crystal; space group; case; functional; total magnetic moment per atom [μB per atom]
CrPt2In; P4/mmm; -1.2% biaxial strain in the (001) plane; r²SCANh; 0.0
Na2NiCrF7; Imma; -1.5% biaxial strain in the (001) plane; r2SCAN; 0.5